{"compound": "Rb2LiLuBr6", "space_group": "Fm-3m", "method": "r2SCAN+rVV10 shifted to the HSE06 gap", "direct absorption edge (α = 10 μm⁻¹) [eV]": 5.92, "direct optical absorption coefficient α at λ = 589 nm [per μm]": 0.00, "ideal solar conversion efficiency of a 0.5 micron thick PV cell without phonon-assisted absorption [%]": 0.0}
{"compound": "Fr2AgAlF6", "space_group": "Fm-3m", "method": "HSE06", "calculated smallest valence-to-conduction band separation at the same k-point [eV]": 5.53, "calculated band gap including spin-orbit coupling [eV]": 5.44, "calculated smallest same-k valence-to-conduction gap with SOC [eV]": 5.44}
{"compound": "InPt2SnSr", "space_group": "P21/m", "method": "r2SCAN", "plasma frequency [eV]": 4.26, "Fermi velocity v_F (rms) [×10⁵ m/s]": 6.29, "product of electrical resistivity ρ and carrier mean free path λ [×10⁻¹⁶ Ω m²]": 18.0, "lowest Drude plasma frequency [eV]": 2.63, "max. plasma freq. [eV]": 5.26, "ρ_0λ along the best axis [×10⁻¹⁶ Ω m²]": 12.3}
{"compound": "InLiO8Rh4", "space_group": "F-43m", "method": "HSE06", "calculated energy band gap [eV]": 2.35}
{"compound": "Ca3InNi3", "space_group": "Cmcm", "method": "r2SCAN", "average Bader volume of Ca [Å³]": 15.1, "average Bader volume of Ni [Å³]": 24.6, "average Bader volume of In [Å³]": 28.4}
{"compound": "Ba3Pt2O7", "space_group": "Cc", "method": "r2SCAN", "net magnetization [Bohr magnetons per atom]": 0.08}
{"compound": "AuS8Ti4", "space_group": "F-43m", "method": "r2SCAN", "wavelength of the reflectance dip [nm]": 400, "reflectance at the dip minimum [%]": 26}
{"compound": "AlCuMn", "space_group": "P4/nmm", "method": "r2SCAN", "net magnetization [Bohr magnetons per atom]": 0.00}
{"compound": "Mg5IrAu2", "space_group": "Pbam", "method": "r2SCAN", "hyperbolic window width [eV]": 0.00, "mean interband ε″ (800–2500 nm)": 58}
{"compound": "antiferroelectric H6NO4P", "method": "r2SCAN+rVV10", "conduction-band effective mass [m0]": 0.56}
{"compound": "AuIr2Mg6", "space_group": "P-3m1", "method": "r2SCAN", "absorption cross section per unit volume of a small sphere in water from 400 to 700 nm [μm²/μm³]": 18, "absorption cross section per unit volume of a small sphere in water from 700 to 1350 nm [μm²/μm³]": 5.5}
{"compound": "Cl4Cs2Hg2Mn", "space_group": "I4/mmm", "method": "r2SCAN+rVV10", "calculated smallest valence-to-conduction band separation at the same k-point [eV]": 1.68, "calculated band gap including spin-orbit coupling [eV]": 1.37}
{"compound": "Pd6AuBi", "space_group": "P4/mmm", "method": "r2SCAN", "450 nm reflectance [%]": 60, "550 nm reflectance [%]": 61, "633 nm reflectance [%]": 64, "650 nm reflectance [%]": 65}
{"compound": "FeO24P6Ti3V2", "space_group": "R3", "method": "r2SCAN+U", "Fe-site V_zz [×10²¹ V/m²]": -18.3, "EFG asymmetry parameter η at the Fe site": 0.00}
{"compound": "AuBaSn3", "space_group": "I4mm", "method": "r2SCAN", "K_0 [GPa]": 56}
{"compound": "Ge4Ir3MgY2", "space_group": "P-4m2", "method": "r2SCAN", "Im ε_inter at ħω = 0.5 eV": 69, "Im ε_inter at ħω = 0.75 eV": 47, "Im ε_inter at ħω = 1 eV": 36, "Im ε_inter at ħω = 1.25 eV": 24, "Im ε_inter at ħω = 1.5 eV": 18, "Im ε_inter at ħω = 2 eV": 12}
{"compound": "GePt2SbSr", "space_group": "P21/m", "method": "r2SCAN", "Im ε_inter at ħω = 3 eV": 5.8, "Im ε_inter at ħω = 5 eV": 7.6}
{"compound": "GdInSe2", "space_group": "R-3m", "method": "r2SCAN+rVV10 shifted to the HSE06 gap", "index of refraction at 589 nm for light polarized perpendicular to the c-axis": 3.35, "n (E ∥ c, λ = 589 nm)": 3.72}
{"compound": "Cs2(N3)Cl", "space_group": "P4/mbm", "method": "HSE06", "calculated energy band gap [eV]": 5.17}
{"compound": "InRbSb", "space_group": "C2/m", "method": "r2SCAN+rVV10 shifted to the HSE06 gap", "refractive index n (λ → ∞)": 3.40, "ε_inf": 11.6, "real refractive index (589 nm)": 3.72, "static electronic birefringence": 0.649, "Δn(589 nm)": 1.015, "direct absorption edge (α = 1 μm⁻¹) [eV]": 0.73}
{"compound": "Ba4Sr3", "space_group": "I4/mmm", "method": "r2SCAN", "volume [Å³ per atom]": 62.8}
{"compound": "La6Rh2Sn", "space_group": "C2/m", "method": "r2SCAN", "average La Bader charge [e]": 0.87, "average Rh Bader charge [e]": -1.67, "average Sn Bader charge [e]": -1.91}
{"compound": "Ca5In6", "space_group": "Immm", "method": "r2SCAN", "density of electronic states at ε_F [per eV per atom]": 0.42}
{"compound": "Au4MnPd15", "space_group": "P4/mmm", "method": "r2SCAN", "Mn spin moment magnitude (with SOC) [μ_B]": 4.18, "net μ_spin (SOC) [μB per formula unit]": 6.88}